[r²SCAN] K3Ta2AsS11 (Cc, no. 9): gap slope with pressure = -27.7 meV/GPa, computed gap slope with log volume = 0.46 eV, computed least direct gap slope with log volume = 0.41 eV, hydrostatic bulk modulus = 16.4 GPa
[r2SCAN+rVV10] C12H22Er2O23 (P1, no. 1) (remark: 4f levels left out): gap slope with pressure = -46.6 meV/GPa, computed gap slope with log volume = 1.76 eV, hydrostatic bulk modulus = 37.8 GPa
[r²SCAN] SrLa2TiN4 (Cmcm): gap slope with pressure = -29.6 meV/GPa, computed gap slope with log volume = 2.97 eV, computed least direct gap slope with log volume = 2.70 eV, hydrostatic bulk modulus = 100 GPa
[r2SCAN+rVV10] C16H12FeN8 (C2/c, no. 15): gap slope with pressure = -26.4 meV/GPa, computed gap slope with log volume = 0.41 eV, computed least direct gap slope with log volume = 0.38 eV, hydrostatic bulk modulus = 15.7 GPa
[r²SCAN] SrCaLaSbO6 (Pc, no. 7): gap slope with pressure = 62.6 meV/GPa, computed gap slope with log volume = -8.26 eV, computed least direct gap slope with log volume = -8.25 eV, hydrostatic bulk modulus = 132 GPa
[r²SCAN] CdSb2O6 (P-31m, no. 162): gap slope with pressure = 40.2 meV/GPa, computed gap slope with log volume = -4.64 eV, computed least direct gap slope with log volume = -4.11 eV, hydrostatic bulk modulus = 115 GPa
[r2SCAN+U] MnInTeO6 (Pc): gap slope with pressure = 5.7 meV/GPa, computed gap slope with log volume = -0.98 eV, computed least direct gap slope with log volume = -1.67 eV, log moment slope with log volume = 0.21, hydrostatic bulk modulus = 171 GPa
[r2SCAN+U] Fe3CrV4O16 (C2, no. 5): gap slope with pressure = -9.4 meV/GPa, computed gap slope with log volume = 1.40 eV, computed least direct gap slope with log volume = 1.13 eV, log moment slope with log volume = 0.13, hydrostatic bulk modulus = 149 GPa
[r2SCAN+U] NiGeSbO6 (P-31c): gap slope with pressure = -20.0 meV/GPa, computed gap slope with log volume = 2.97 eV, computed least direct gap slope with log volume = 3.14 eV, log moment slope with log volume = 0.25, hydrostatic bulk modulus = 149 GPa
[r²SCAN] Ag2InBSe4 (I-4): gap slope with pressure = 51.8 meV/GPa, computed gap slope with log volume = -3.21 eV, computed least direct gap slope with log volume = -3.03 eV, hydrostatic bulk modulus = 62.0 GPa
[r²SCAN] Dy2CuB8O16 (P21/c) (remark: 4f levels left out): gap slope with pressure = -7.6 meV/GPa, computed gap slope with log volume = 0.88 eV, computed least direct gap slope with log volume = 0.84 eV, hydrostatic bulk modulus = 115 GPa
[r²SCAN] Pb4Cu(SO4)2(OH)6 (P-1, no. 2): gap slope with pressure = 12.8 meV/GPa, computed gap slope with log volume = -0.56 eV, computed least direct gap slope with log volume = 0.39 eV, hydrostatic bulk modulus = 43.4 GPa
[r²SCAN] CaMg2MoN4 (Pmn21, no. 31): gap slope with pressure = 21.9 meV/GPa, computed gap slope with log volume = -2.43 eV, computed least direct gap slope with log volume = -2.81 eV, hydrostatic bulk modulus = 111 GPa
[r²SCAN] LiY(CN2)2 (Pbcn, no. 60): gap slope with pressure = -184 meV/GPa, computed gap slope with log volume = 5.61 eV, computed least direct gap slope with log volume = 4.21 eV, hydrostatic bulk modulus = 30.5 GPa
[r²SCAN] Ba2OF2 (P42/mcm, no. 132): gap slope with pressure = -34.0 meV/GPa, computed gap slope with log volume = 1.09 eV, computed least direct gap slope with log volume = 1.31 eV, hydrostatic bulk modulus = 32.1 GPa
[r²SCAN] elpasolite Cs2NaInF6: gap slope with pressure = 83.6 meV/GPa, computed gap slope with log volume = -3.39 eV, computed least direct gap slope with log volume = -4.16 eV, hydrostatic bulk modulus = 40.6 GPa